DFT results

the aqueous cleavage of the In-N bond of InF2(H2O)-NHIn(OH)2(H2O) (a cluster model of InN) by water, 3 further explicit waters, in pure water, hydrolysis by ωB97M-V/SMD//B3LYP-D4 (remark: this method missed its lab check; the metal has fewer neighbors than in many solids, so may react far more easily than its film; the metal may hold too few waters; ωB97M-V's barriers on metals are below measured ones; forms with a further bridge, which can be much lower, were left out) -> gas-phase electronic part of the Gibbs energy barrier at 25 °C 45.8 kJ/mol, continuum solvation part of the Gibbs energy barrier at 25 °C 21.8 kJ/mol, zero-point part of the Gibbs energy barrier at 25 °C -1.4 kJ/mol, thermal enthalpy part of the Gibbs energy barrier at 25 °C -3.3 kJ/mol, entropic (-TΔS) part of the Gibbs energy barrier at 25 °C 5.7 kJ/mol
Fe_1 on clean MgO(100) by HSE06//r2SCAN+rVV10 (remark: the same calculation in r2SCAN+rVV10 missed its lab check on barriers) -> hopping diffusion barrier in the easiest direction 0.839 eV